DFT results

According to diffusion Monte Carlo on cohesion (with LDA's fixed nodes), orthorhombic MgB₂C₂ (Pnnm) has a DMC cohesive energy of 5.96 eV/atom. According to diffusion Monte Carlo on cohesion (with LDA's fixed nodes), vacancy-ordered double perovskite Cs₂TeBr₆ has a DMC cohesive energy of 2.56 eV/atom.